Calculated properties

With Boltzmann equation in r2SCAN, we obtain for zinc-blende Ge0.5Si0.5 (temperature: 300) a r2SCAN direction-averaged lattice thermal conductivity κ_L at 300 K of 136.2 W/(m K), a lowest principal lattice thermal conductivity at 300 K from the phonon Boltzmann equation with r2SCAN force constants of 136.20 W/(m K), a κ_L anisotropy (max/min) at 300 K from the r²SCAN phonon BTE of 1.00, a r2SCAN Boltzmann-equation mean phonon linewidth relative to frequency at 300 K of 0.16 % and a relative coherence contribution to the lattice thermal conductivity at 300 K (BTE, r2SCAN) of 0.23 %.
Calculations on LiAlW2Si3N8 (Cm) (temperature: 300) with Boltzmann equation in r2SCAN yield a r2SCAN direction-averaged lattice thermal conductivity κ_L at 300 K of 99.0 W/(m K), a lowest principal lattice thermal conductivity at 300 K from the phonon Boltzmann equation with r2SCAN force constants of 8.42 W/(m K), a κ_L anisotropy (max/min) at 300 K from the r²SCAN phonon BTE of 17.98, a r2SCAN Boltzmann-equation mean phonon linewidth relative to frequency at 300 K of 0.35 % and a relative coherence contribution to the lattice thermal conductivity at 300 K (BTE, r2SCAN) of 0.20 %.